According to LAK on r2SCAN geometries, an In atom (bonded to 5 O; 2.71 Å from the defect) at interstitial H (charge -1; as a hydroxyl; nearest metals Ga at 2.5 Å, In at 2.7 Å, Zn at 3.0 Å, In at 3.4 Å and In at 3.5 Å) in a-InGaZnO4 obtained at a quenching rate of 270 K ps⁻¹ (remark: such values missed their lab check, which had only other elements; a learned potential made the glass; it may ionize in a larger cell; metals trap two of the electrons, and in HSE06 such forms are almost never as stable as charge +1) has a quadrupole coupling C_Q of ¹¹⁵In of -214 MHz.